First-principles data

Crystal & Symmetry & Theory & Volume [Å³/atom] \\
\hline
Al4V7O16 & R-3m & DFT (r2SCAN) & 10.2 \\
LaRuOsSi2 & Cmme & DFT (r2SCAN) & 17.9 \\
TiSi5N8 & Pm & hybrid DFT (HSE06) & 10.9 \\
SrY2Ge4O12 & P4/nbm & DFT (r2SCAN) & 13.9 \\